Calculated properties

* hexagonal Ni-Au compound NiAu3 (space group P6_3/mmc): OFR2 heat of formation 0.09 eV per atom
* hexagonal Mg-Pd-Ga compound MgPd2Ga (space group P6_3/mmc): DFT-HSE06 heat of formation -0.78 eV per atom